DFT results

| Formula | Space group | System | Functional | Remark | Result |
|---|---|---|---|---|---|
| Hf3GeO8 | I-42m | - | PET-OMAD-S (machine-learned potential) | - | mean atomic volume 10.6 A^3/atom |
| BaMnGe (barium manganese germanide) | P4/nmm | P = 4 GPa | SevenNet-l3i5 (machine-learned potential) | doubtful: it relaxed to a cell whose proportions differ from the given one's by over 8% | lowest ω_opt(Γ) (< 0 if imaginary) 70.55 1/cm |
| HfTaSnSe6 | P3m1 | - | vdW-DF-cx | - | density of states within about 0.2 eV of the Fermi energy 0.287 states/eV per atom |
| TlAl3P4 (thallium aluminum phosphide) | P3m1 | - | r2SCAN | - | mean atomic volume 22.1 A^3/atom |
| Cu2HgZrSe2Te2 | Fmm2 | - | PBEsol | without LO-TO splitting | maximum zone-center phonon frequency (no LO-TO splitting) 258 1/cm |
| InScOSe2 | P4/nmm | - | HSE06 | - | mean atomic volume 20.7 A^3/atom |
| ordered Zr0.5Ti0.5S3 | Pm | applied [010]–[001] shear of +3.6% | HSE06+D3(BJ) | - | lowest ω_opt(Γ) (< 0 if imaginary) 85.58 1/cm |
| Ag4Al3 intermetallic | Immm | +2% equibiaxial strain in (001), other strain components zero | PET-MAD-S 1.6 (machine-learned potential) | - | lowest ω_opt(Γ) (< 0 if imaginary) 33.75 1/cm |